First-principles data

We ran r²SCAN on ordered Na0.75Li0.25CuO (Imm2) (remark: doubtful: the cell and its end members may not have kept one structure) and found that its energy of mixing from LiCuO and NaCuO in the I4/mmm structure is 31.41 meV/atom.